First-principles data

- reaction Ir(EtCp)(cod)* → Ir(cyclo[CCH2CH2CHCHCH2CH2CH])(EtCp)* + H* on Ir(111) precovered with 5.6 NH per nm², 1.61 nm² cell, cod: 1,5-cyclooctadiene: RPBE//rev-vdW-DF2 (remark: the layer has a lower arrangement that the search missed; the layer rearranges into a higher form than its reference, and a lower one may exist; the search may have missed a lower arrangement of the layer; it binds differently on the clean surface) change in transition-state energy from the clean surface, with both energies relative to the gas 1.13 eV
- reaction Cu(acac)2* → Cu(CH3C(O)CHC(CH2)O)(acac)* + H* on Al-terminated θ-CuAl2(001) precovered with 3.8 CH3 per nm², 1.83 nm² cell, acac: acetylacetonate: optB88-vdW//rev-vdW-DF2 (remark: the same calculation in rev-vdW-DF2 missed its lab check on clean surfaces' barriers; the surface itself rearranges; the search may have missed a lower arrangement of the layer; the clean surface's value is doubtful) change in transition-state energy from the clean surface, with both energies relative to the gas -0.08 eV
- decomposition of adsorbed (CH3)3CN to adsorbed CH3C(CH2)(CH3)N and adsorbed H on silicon-terminated tetragonal MoSi2(112) with 16.9 extra silicon atoms preadsorbed per square nanometer, simulation cell of 1.24 nm² in the surface plane: r²SCAN+rVV10//rev-vdW-DF2 (remark: the same calculation in rev-vdW-DF2 missed its lab check on clean surfaces' barriers; the layer has a lower arrangement that the search missed; the surface itself rearranges; counts from the reactant's rearranged layer) change in transition-state energy from the clean surface, with both energies relative to the gas -0.13 eV
- reaction Rh(C2H4)2(Cp)* → Rh(cyclo[CCHCHCHCH])(C2H4)2* + H* on Rh(111) precovered with 5.7 NH per nm², simulation cell of 1.57 nm² in the surface plane: rev-vdW-DF2 (remark: this method missed its lab check on clean surfaces' barriers; it binds differently on the clean surface) change in transition-state energy from the clean surface, with both energies relative to the gas 0.79 eV
- reaction Ru(acac)2(CO)2* → Ru(acac)(CO)2* + acac* on Ru(0001) precovered with 1.3 acac per nm², 1.59 nm² cell, acac: acetylacetonate: r²SCAN+rVV10//rev-vdW-DF2 (remark: the same calculation in rev-vdW-DF2 missed its lab check on clean surfaces' barriers; the barrier may be too high, as the path starts above the reactants' lowest state; the saddle is mainly another motion than the bond's breaking; the clean surface's value is doubtful) change in transition-state energy from the clean surface, with both energies relative to the gas 0.49 eV
- reaction Ni(Cp)* → Ni* + (Cp)* on Al/Ni-terminated NiAl(110) precovered with 12.8 Al per nm², simulation cell of 0.94 nm² in the surface plane: RPBE//rev-vdW-DF2 (remark: the barrier may be too high, as the path starts above the reactants' lowest state; the saddle is mainly another motion than the bond's breaking; it binds differently on the clean surface) change in transition-state energy from the clean surface, with both energies relative to the gas -1.91 eV
- the reaction ScBr* → Sc* + Br* on Al/Sc-terminated Al3Sc(111) precovered with 12.1 N per nm², 1.16 nm² cell: r²SCAN+rVV10//rev-vdW-DF2 (remark: the same calculation in rev-vdW-DF2 missed its lab check on clean surfaces' barriers; the layer has a lower arrangement that the search missed; the barrier may be too high, as the path starts above the reactants' lowest state; the saddle has no imaginary mode on a rigid slab; the surface itself rearranges; the layer rearranges into a higher form than its reference, and a lower one may exist; may include a further rebuilding of the surface) change in transition-state energy from the clean surface, with both energies relative to the gas -2.92 eV
- reaction Mo((CH3)3CN)2(N(CH3)2)2* → Mo((CH3)3CN)(N(CH3)2)2* + (CH3)3CN* on Mo(110) precovered with 9.1 NH per nm², simulation cell of 1.75 nm² in the surface plane: rev-vdW-DF2 (remark: this method missed its lab check on clean surfaces' barriers; the layer rearranges into a higher form than its reference, and a lower one may exist; it binds differently on the clean surface) change in transition-state energy from the clean surface, with both energies relative to the gas 4.54 eV